Calculations on the Ge(GeH3)2F-H + CH3CO3H reaction (Ge–H oxidation in water, Ge cluster model) (multistep oxidation in 1 M etchant with 3 extra explicit solvent waters) with ωB97M-V/SMD//B3LYP-D4 (remark: this method missed its lab check; probably too high, as this functional overestimates saddles with a long O-O bond) yield a Gibbs energy of the second transition state relative to the separated reactants (Ge-O forms, H-O forms, Ge-H breaks, Ge-O breaks and O-O breaks, 25 °C) of 124.8 kJ/mol.

With ωB97M-V/SMD//B3LYP-D4, we obtain for the aqueous cleavage of the Si-O bond of SiF3-OSi(NH2)3 (a cluster model of silicon oxynitride) by OH⁻ (3 further explicit waters, etchant at 1 mol/L, associative path) (remark: this method missed its lab check; in ωB97M-V/SMD it lies below a neighboring minimum, so is no barrier from that side) a Gibbs free energy of TS2 (2 H transfers) relative to the separated reactants at 25 °C of 15.4 kJ/mol, a Gibbs free energy of TS3 (Si-O bond formation) relative to the separated reactants at 25 °C of -35.4 kJ/mol and a Gibbs free energy of the fourth transition state (H transfer) relative to the separated reactants at 25 °C of -41.4 kJ/mol.

With ωB97M-V/SMD//B3LYP-D4, we obtain for Si–Cl bond cleavage by F⁻ in Si(SiH3)3–Cl (a cluster model of halogen-etched silicon) in aqueous solution (extra explicit waters: 3, etchant: 1 M, mechanism: associative) (remark: this method missed its lab check; no saddle was found, so a constrained structure stands in for it) a ΔG‡(TS2) with respect to the separated reactants for Si–Cl bond scission at 25 °C of 22.4 kJ/mol.

Calculations on the aqueous HF + H3PO4 etch step that breaks the Si-O bond of the SiO2 model cluster Si(OSiH3)(OH)2-OSiH3 (extra explicit H2O: 3, etchant: 1 mol/L, preassociated, mechanism: associative) with r2SCAN-D4/SMD//B3LYP-D4 (remark: this method missed its lab check; in ωB97M-V/SMD it lies below a neighboring minimum, so is no barrier from that side) yield a Gibbs free energy of the second transition state (H transfer) relative to the separated reactants at 25 °C of 31.4 kJ/mol.

Calculations on the aqueous cleavage of the Si-N bond of Si(NHSiH3)2(OH)-NHSiH3 (a cluster model of silicon nitride) by water (helped by ethylenediamine) (3 further explicit waters, etchant at 1 mol/L, associative path) with LC-ωPBE-D3(BJ)/SMD//B3LYP-D4 (remark: this method missed its lab check; in ωB97M-V/SMD it lies below a neighboring minimum, so is no barrier from that side) yield a Gibbs free energy of the second transition state (H transfer) relative to the separated reactants at 25 °C of 54.3 kJ/mol and a Gibbs free energy of the fourth transition state (Si-N bond cleavage) relative to the separated reactants at 25 °C of 32.7 kJ/mol.

Calculations on the cleavage of the Si(OH)F-Si backbond by F⁻ in water on an edge of the H-capped Si10 cage model of Si(100) (extra explicit waters: 3, etchant: 1 M, mechanism: associative) with r2SCAN-D4/SMD//B3LYP-D4 (remark: this method missed its lab check; no saddle was found, so a constrained structure stands in for it) yield a ΔG‡ of TS2 (Si–Si scission, 25 °C) measured from the separated reactants of 19.6 kJ/mol.

With ωB97M-V/SMD//B3LYP-D4, we obtain for HCl-mediated Ge–O bond scission in the SiGe model cluster GeH2(SiH3)-OH in water (extra explicit H2O: 3, etchant: 1 mol/L, preassociated, mechanism: associative) (remark: this method missed its lab check; no saddle was found, so a constrained structure stands in for it; in ωB97M-V/SMD it lies below a neighboring minimum, so is no barrier from that side) a ΔG‡(TS2) with respect to the separated reactants for Ge–O bond scission at 25 °C of -9.5 kJ/mol.

Calculations on the aqueous cleavage of the Si-N bond of Si(OPO(OH)2)(OH)2-NHSiH3 (a cluster model of nitride in phosphoric acid) by water (helped by H3PO4) (extra explicit waters: 3, etchant: 1 M, mechanism: associative) with PBE0-D3(BJ)/SMD//B3LYP-D4 (remark: this method missed its lab check; in ωB97M-V/SMD it lies below a neighboring minimum, so is no barrier from that side) yield a Gibbs free energy of the second transition state (H transfer) relative to the separated reactants at 25 °C of -15.2 kJ/mol.

With LC-ωPBE-D3(BJ)/SMD//B3LYP-D4, we obtain for the aqueous cleavage of the Si-O bond of Si(NHSiH3)2(OH)-OSiH3 (a cluster model of silicon oxynitride) by HF (3 further explicit waters, etchant at 1 mol/L, associative path) (remark: this method missed its lab check; in ωB97M-V/SMD it lies below a neighboring minimum, so is no barrier from that side) a Gibbs free energy of the second transition state (H transfer) relative to the separated reactants at 25 °C of 41.0 kJ/mol.

With ωB97M-V/C-PCM//B3LYP-D4, we obtain for the aqueous cleavage of the Si-N bond of Si(OH)3-NHSiH3 (a cluster model of silicon nitride) by HF with H3PO4 (3 further explicit waters, etchant at 1 mol/L, its parts already together, associative path) (remark: this method missed its lab check; in ωB97M-V/SMD it lies below a neighboring minimum, so is no barrier from that side) a ΔG‡(TS2) with respect to the separated reactants for Si–N bond scission at 25 °C of -6.0 kJ/mol.

Calculations on the H2O2-induced oxidation in water of the Ga–Sb linkage in a Ga(OH)2(H2O)–SbH2 cluster representing GaSb (multistep oxidation in 1 M etchant with 3 extra explicit solvent waters) with ωB97M-V/C-PCM//B3LYP-D4 (remark: this method missed its lab check; probably too high, as this functional overestimates saddles with a long O-O bond; includes the metal's uptake of water; the metal may hold too few waters) yield a Gibbs energy of the second transition state relative to the separated reactants (Ga-O forms, Sb-O forms, Ga-Sb breaks and O-O breaks, 25 °C) of 105.6 kJ/mol.

With LC-ωPBE-D3(BJ)/SMD//B3LYP-D4, we obtain for rupture of the Si–O linkage of Si(OSiH3)(OH)2-OSiH3 (a molecular model of SiO2) on attack by HF together with CH3COOH in water (extra explicit H2O: 3, etchant: 1 mol/L, preassociated, mechanism: associative) (remark: this method missed its lab check; in ωB97M-V/SMD it lies below a neighboring minimum, so is no barrier from that side) a Gibbs free energy of the second transition state (H transfer) relative to the separated reactants at 25 °C of 36.9 kJ/mol and a G(TS3, Si-O breaking) − ΣG(isolated reactants) at 25 °C of 39.0 kJ/mol.